Formula	Symmetry	System	Theory	Remark	Result	measured
BePbSb2	I-42d	+2% biaxial strain in the (100) plane	r²SCAN	-	density of states within about 0.2 eV of the Fermi level 0.101 states/eV per atom; energy relative to the unstrained cell 5.192 meV/atom; mean in-plane stress, positive in tension 1.377 GPa	-
Y$_2$InSc$_3$N$_6$	Pmmm, no. 47	-	N12	-	formation energy -1.25 eV per atom	-
AgCa$_2$As	Fm$\bar{3}$m, no. 225	-	BEEF-vdW	-	shear modulus (Hill average) 24.29 GPa; Young's modulus (Hill average) 60.65 GPa; elastic constant C11 89.58 GPa; elastic constant C12 15.54 GPa; elastic constant C44 18.20 GPa; Poisson's ratio (Hill average) 0.249	-
CdCN2	R-3m	-	GGA-PBEsol	without LO-TO splitting	highest zone-center phonon frequency 2017 cm⁻¹	-
Cu3Sn	P63/mmc	+0.75% shear strain between [1-100] and [11-20]	r2SCAN+rVV10	-	energy relative to the unstrained cell 0.036 meV/atom; shear stress 0.142 GPa	-
orthorhombic PdSi	-	[001] axis strained uniaxially by -2.4%	HSE	-	density of states within about 0.2 eV of the Fermi level 0.184 states/eV per atom; energy relative to the unstrained cell 3.627 meV/atom; uniaxial stress, positive in tension -3.517 GPa	-
anatase HfO$_2$	-	[001] axis strained uniaxially by +1%	r²SCAN	-	lattice constant a 3.967 Å; lattice constant c 10.58 Å; density 8.398 g/cm³; mean distance to the nearest neighbour 2.049 Å; shortest distance from Hf to its first shell of neighbours 2.049 Å; longest distance from Hf to its first shell of neighbours 2.129 Å	unstrained HfO2 (phase not stated): density = 10.2 g/cm³
ScIn2AlO6	C2/m	-	SG4	-	mean electron effective mass 0.30 electron masses	-